Calculated properties

Within LDA, B4 AlN with 2.08% As occupancy of the anion site (Al48N47As supercell, zero stress, monodomain) (remark: the same calculation in r2SCAN+rVV10 missed its lab check) is found to have a 33 component of the piezoelectric strain tensor d of 6.2 pm/V, a 31 component of the piezoelectric strain tensor d of -2.5 pm/V, a 15 component of the piezoelectric strain tensor d of -3.2 pm/V and an effective piezoelectric coefficient d33,f of a clamped film along c of 4.64 pm/V. wurtzite AlN with 16.7% Zn and 16.7% Hf on the cation sublattice ((0001) film under -3% biaxial strain, one quasirandom Al32Zn8Hf8N48 supercell, lowest of the unconstrained polarization-reversal paths found, 48 f.u. reversed) was studied in HSE06 on r2SCAN+rVV10 geometries, where its calculated band gap (at the transition state) equals 3.2 eV. The etch step *Hf + *OH + HF(g) → *Hf-F + H2O(g) (HF turning OH into H2O) on aminated monoclinic HfO2 (001), bearing 3.8 bridging NH2 per nm² and 3.8 bridging OH per nm² (simulation cell with a 1.06 nm² cross-section parallel to the surface) was studied in rev-vdW-DF2//r2SCAN+rVV10 (remark: not checked against measurements; other bonds change too; the path doesn't form the gaseous product; the surface is metastable, as it has a lower form), where its reverse barrier from the adsorbed products equals 0.25 eV. rutile TiO2 with 2 Al for Ti and 1 O vacancy in 8 formula units (lowest arrangement found, (101) film strained 50% of the way to the lattice of IrO2, space group P1) was studied in LDA (remark: not checked against measurements; the film keeps a shear from its dopants' order), where its in-plane epitaxial strain applied through basal lattice constant a (positive for tension) equals -0.71 % and its in-plane lattice-mismatch strain via c (negative if compressive) equals 3.63 %.